Simulation summary

At the WC level, B2 W0.5Mo0.5 (Pm-3m) (under 6 GPa) (remark: doubtful: it includes the strain energy of another functional's geometry) shows an enthalpy relative to the CuPt-type phase of -421.9 meV per atom.